- PdRuSi (Amm2): r2SCAN+rVV10 density of states within about 0.2 eV of the Fermi energy 0.513 states/eV per atom
- NbO2 (I4_1/amd), (001)-plane biaxial strain: +3%, cell clamped out of plane: PBE density of states within about 0.2 eV of the Fermi energy 0.347 states/eV per atom, ΔE vs. the undeformed cell 41.03 meV/atom, half-trace of the in-plane stress tensor (compression negative) 16.31 GPa
- ZrNb3C4 (R-3m): LDA density of states within about 0.2 eV of the Fermi energy 0.323 states/eV per atom
- Pt2Ni2SiGe3 (Pm): AM05 density of states within about 0.2 eV of the Fermi energy 0.369 states/eV per atom